| formula | space group | case | method | remark | result |
|---|---|---|---|---|---|
| AgZnGa<sub>2</sub> | No. 63 | - | DFT-HSE06 | - | average volume per atom 18.1 Å^3/atom |
| LiLu<sub>2</sub>NbO<sub>6</sub> | No. 14 | +1.6% biaxial (010) strain at constant perpendicular cell length | r2SCAN+SOC | - | electron effective mass m* 1.45 m₀ |
| Sc<sub>3</sub>CuO | No. 63 | - | DFT-r2SCAN | - | lattice constant a 3.299 Å; unit-cell parameter b 11.31 Å; c 8.666 Å; mass density 4.404 g/cm³; mean nearest-neighbour distance 2.351 Å; minimum first-shell distance around Cu 2.707 Å |
| Cs<sub>2</sub>HfF<sub>4</sub>I<sub>2</sub> | No. 139 | - | DFT (LDA) | without LO-TO splitting | highest Γ-point phonon frequency 620 1/cm |
| C26H10N4Te4 | P-1 | - | HSE06+D3(BJ) | - | computed minimum vertical band gap 0.549 eV; orientationally averaged effective hole mass (harmonic average) 1.081 m₀ |
| GeTiSe<sub>3</sub> | No. 148 | - | HSE06+D3(BJ) | doubtful: a missing or small moment may come from starting with too little spin, or none | largest atomic spin magnetic moment 0.006 μB |
| GaPbBi2 | Fm-3m | - | DFT-HSE06 | - | computed E<sub>gap</sub> 0.00 eV |
| Ba<sub>2</sub>SnTiO<sub>6</sub> | No. 225 | uniaxial strain ε = -1.5% along [110] | DFT-r2SCAN | - | strain energy 2.804 meV/atom; σ (uniaxial, tension positive) -4.191 GPa |